First-principles data

[ωB97M-V/SMD//B3LYP-D4] aqueous cleavage of the Si-O bond of Si(OH)3-OC(O)CH3 (a cluster model of deposited SiO2) by water, microsolvated by 3 additional waters, in pure water, associative channel (remark: this method missed its lab check; no saddle was found, so a constrained structure stands in for it): relative electronic energy of transition state 2 (Si-O scission and H transfer, separated reactants as zero) = 2.8 kJ/mol
[ωB97M-V/SMD//B3LYP-D4] SiH3-SnH3 + HO2⁻ reaction in aqueous solution (Si–Sn bond oxidation, SiGeSn cluster model), 3 extra explicit H2O, [etchant] = 1 M, multistep oxidation pathway (remark: this method missed its lab check; no saddle was found, so a constrained structure stands in for it): electronic energy of the silicon–tin bond cleavage transition state (TS2) referenced to the infinitely separated reactants = -35.7 kJ/mol
[ωB97M-V/SMD//B3LYP-D4] aqueous cleavage of the Si-Cl bond of Si(SiH3)3-Cl (a cluster model of silicon after a halogen's etch) by HO2⁻ (keeping its O-O bond), 3 added explicit waters, c(etchant) = 1 mol/L, along the associative path (remark: this method missed its lab check; no saddle was found, so a constrained structure stands in for it): electronic energy of the silicon–chlorine bond cleavage transition state (TS2) referenced to the infinitely separated reactants = -124.9 kJ/mol